surface-fluorinated monoclinic ZrO2(-111) (F coverage: 18.0 atoms/nm²), reaction Zr* + 4 F* + Hacnac(g) → Zr vacancy + ZrF3(acnac)(g) + HF(g) (acnac = 4-iminopent-2-en-2-olate) at a top Zr atom (originally bonded to 6 F; already out on the surface, 6.4 Å from its lattice site), rebuilt surface geometry, in-plane cell area 1.33 nm²
functional: ωB97M-V//r2SCAN+rVV10
remark: r2SCAN+rVV10 missed its lab check on which materials etch; the surface has many rebuilt forms, and lower ones may exist; the surface is metastable, as it has a lower form
energy of the overall reaction per atom removed: 2.34 eV